Simulation summary

When the reaction [C5H9O2]* + MoO2Cl2 → Cl* + [C5H9O2]MoO2Cl at a full inhibitor layer of pivalic acid (bound by tBuCOOH + NH2* → C5H9O2* + NH3; 3.4 per nm²), less one molecule per cell, on a-Si<sub>3</sub>N<sub>4</sub> with an areal density of 4.3 per nm² for NH<sub>2</sub> and 4.3 per nm² for NH (surface cell area 1.16 nm², p = 10 Pa) is calculated with transition-state theory on optB88-vdW//r2SCAN+rVV10 (remark: not checked against measurements; from a constrained structure, not a true saddle; its edge-sharing tetrahedra may be unusually reactive; one patch of a glass that a learned potential made; the slab has a lower form; with estimated vibrations), the lg(k/s⁻¹) for the reaction starting from the adsorbed state, 400 °C is 2.6.
When the reaction [CHO2]* + HfCp(NMe2)3 → NMe2* + [CHO2]Hf(C5H5)(NMe2)2* (HfCp(NMe2)3 = (cyclopentadienyl)tris(dimethylamido)hafnium) at a full inhibitor layer of HCOOH (bound by HCOOH → CHO2* + ½ H2; 7.4 per nm²), less one molecule per cell, on bare W(110) (1.48 nm² cell, gas at 10 Pa) is calculated with transition-state theory on rev-vdW-DF2//r2SCAN+rVV10 (remark: not checked against measurements; an unconfirmed saddle; with estimated vibrations), the lg(k/s⁻¹) for the reaction starting from the adsorbed state, 250 °C is -17.2.